With HSE, we obtain for a carbon–magnesium defect pair (C_{Al}–Mg_{Al}) in alpha-alumina (charge +1, spin 1/2, about C1 symmetry, nucleus: Al with 6 O at 1.86 to 1.96 Å, 1.91 Å from the atom with the most spin) a ²⁷Al CQ of 1.88 MHz, an electric field gradient asymmetry parameter of 0.72, a local spin population from Voronoi analysis of -0.006 electrons, a s-orbital spin population in the atom's PAW sphere of -0.002 electrons, an atomic p spin population ρp (PAW sphere) of -0.004 electrons and a d contribution to the site's PAW-sphere spin magnetisation of -0.002 electrons.
Calculations on a scandium–hydrogen defect pair (Sc_{Hf}–Hᵢ) in m-hafnium oxide (in its lowest form at each charge) with DD-r2SCAN (remark: the pair may not be bound; not checked against measurements) yield a lowest eigenvalue of the elastic dipole tensor in charge state -2, with the Fermi level at the VBM (positive for lattice expansion) of -1.4 eV, a middle of the three eigenvalues of the elastic dipole P, charge state q = -2, Fermi level pinned at the VBM, P > 0 for expansion of 4.2 eV and a P_max(q = -2, EF = E_VBM), largest eigenvalue of the elastic dipole tensor (positive = expansion) of 14.9 eV.
With LAK on r2SCAN geometries, we obtain for an H atom (neighbours Ga at 1.55 Å (which has 4 O), In at 2.02 Å (6 O); nearest O at 2.23 and 2.39 Å) at interstitial H (charge -1; as H on metal; nearest metals Ga at 1.5 Å, In at 2.0 Å, In at 2.8 Å, Ga at 3.1 Å and In at 3.5 Å) in amorphous In-Ga-O with In:Ga = 1:1 (remark: such values missed their lab check, which had only other elements; a learned potential made the glass; usually not the lowest form at this charge) a ²H NMR quadrupolar coupling parameter C_Q of 0.107 MHz and a quadrupolar asymmetry parameter ηQ of 0.12.
With HSE06 on r2SCAN geometries, we obtain for GaP (F-43m) with Se on 6.25% of the P sites (1.5×10²¹ cm⁻³) (periodic array of neutral dopants, at the undoped r2SCAN lattice, no spin-orbit coupling) (remark: this method missed its lab check; the sampled k-points may miss some valleys) an optical mass m_opt with the donors replaced by host atoms and jellium at the same free-electron count of 0.405 mₑ and an unscreened Drude plasma energy with the dopants replaced by jellium at the same free-electron density of 2.29 eV.
With HSE, we obtain for C on O's site next to Sr on Zr's site in monoclinic ZrO2 in P21/c (charge -1, spin 1/2, on the O site with 3 Zr at a mean 2.09 Å, about C1 symmetry, nucleus: C with 1 O at 1.44 Å and 2 Zr at 2.16 to 2.27 Å, part of the defect and with the most spin) a ¹³C hyperfine tensor eigenvalue with the smallest absolute value of 6.44 MHz, a principal ¹³C hyperfine coupling constant of intermediate magnitude of 14.1 MHz, a largest-magnitude principal value of the ¹³C hyperfine tensor of 195 MHz and a core spin-polarisation contribution to the ¹³C Fermi contact term of -70.6 MHz.
Calculations on a C atom (in C5H5; bonded to 2 C, and to Si of the surface) of reacted MgCp2 (turned into C10H10ClMg (with Cl from the slab, on Cl and Si)) on dimerized (100) surface of Si₀.₅Ge₀.₅ with (2×1) periodicity and one chlorine atom adsorbed on each dimer atom (coverage 0.82 per nm²) with r2SCAN ΔSCF on r2SCAN+rVV10 geometries (remark: not checked against measurements; one random arrangement of the alloy; other products may be lower; less sure, as electrons probably drifted into a level that the hole pulls down) yield a ΔBE(C 1s) vs. C bonded to H, 2 C and Mg in MgCp2(g) of -0.72 eV and a CLS_FS of C 1s with respect to C bonded to H, 2 C and Mg in gaseous MgCp2 of -2.19 eV.
With DD-PBE0 on r2SCAN geometries, we obtain for interstitial Pd in a-SiCN:H with 39 at.% H (charge 0, mean over cells) (remark: not checked against measurements; the glass is a bond-switching model) an overall barrier to travel 10 Å from the most stable position of 1.49 eV.
With PBEsol on r2SCAN geometries, we obtain for the recoil ejection of Ga from the surface of bare GaP(110) (kick along the outward normal to the Ga atom, which has 3 Ga-P bonds to the surface and lies 0.60 Å below the highest atom, 1.25 nm² cell at 0 K) (remark: not checked against measurements) a rigid dissociation energy for loss of neutral Ga (no atoms relaxed) of 6.65 eV.
With optB88-vdW//rev-vdW-DF2, we obtain for the elementary step H₂O* ⟶ OH* + H* on a Rh(111) surface precovered with hexafluoroacetylacetonate at 1.3 nm⁻² (1.57 nm² cell, hfac: hexafluoroacetylacetonate) (remark: the same calculation in rev-vdW-DF2 missed its lab check on clean surfaces' barriers; any barrier to entering the layer is left out) an apparent activation energy relative to the gas-phase reactant of 0.24 eV.
Calculations on a Ge dangling bond backed by two Si and one Ge near the interface of SiO₂ on relaxed Si₀.₇₅Ge₀.₂₅(001) (0.9 Å into the Si0.75Ge0.25 from interface 1, total charge 0, reaction: Ge• + HCl → Ge-Cl + H) with r²SCAN (remark: one path at one site in one model; the released atom ends up bonded, not free; an end point may not be fully relaxed; more than one step, with one saddle converged; the path dips below its end; the products have a lower arrangement; not checked against measurements) yield a reverse activation energy of 0.48 eV.
With DD-RSH-CAM, we obtain for oxygen-site silicon (Si_{O}) in cubic scandium oxide in #206 (remark: the host's gap may be too wide) a (4+/3+) transition level above the valence band of 4.61 eV, a (4+/3+) transition level below the conduction band of 2.67 eV, a (3+/0) transition level above the valence band of 4.80 eV and a (3+/0) transition level below the conduction band of 2.48 eV.
With optB88-vdW//rev-vdW-DF2, we obtain for Zr(CH3O)(MeCp)2(CH3) adsorbed on Si-terminated ZrSi2(021) (axes c < a < b) (remark: the same calculation in rev-vdW-DF2 missed its lab check) an adsorption energy E_ads (negative = bound) of -1.50 eV and a formation energy relative to Zr(s), CH₄(g), H₂O(g) and H₂(g) of 9.41 eV.